Within TPSS, the Al3PAs2 (110) surface in No. 36 (11.9 Å film) is found to have an ionization energy of 5.6 eV. An oxygen dopant on a nitrogen site (site 5 of 7) in In2Ga6N7Sb in No. 6 (1 in 14) was studied in HSE06, where its density of states within about 0.4 eV of the Fermi level equals 0.072 states/eV per atom.